Computed values

formula, space group, system, theory, result
Mo2NbSe2Te4, P-6m2, -, rVV10, density of states within about 0.2 eV of the Fermi level 0.536 states/eV per atom
SnTi2Mg, P4/mmm, -, rMS-RPBEl, calculated band gap 0.00 eV
PtZrHfSe6, P3m1, +0.5% biaxial strain in the (0001) plane, rVV10, "density of states within about 0.2 eV of the Fermi level 0.102 states/eV per atom; energy relative to the unstrained cell 0.527 meV/atom; mean in-plane stress, positive in tension 0.667 GPa"
Ba2Cd2Au4ZnAg, C222, -, DFT (PBEsol), volume 23.7 Å³/atom
Ba2IrZnN, P4/mmm, +1% uniaxial strain along [110], DFT (r2SCAN), "density of states within about 0.2 eV of the Fermi level 0.442 states/eV per atom; energy relative to the unstrained cell 0.291 meV/atom; uniaxial stress, positive in tension 0.355 GPa"
NbRuPt2, P4/mmm, -, DFT (PBEsol), phonon-limited resistivity at 300 K 16.3 μΩ cm
CdNaCsS2, I-4m2, -, DFT (r2SCAN), calculated smallest direct gap 2.224 eV
RhGe2, I4/mcm, -, hybrid DFT (HSE06), bulk modulus 161 GPa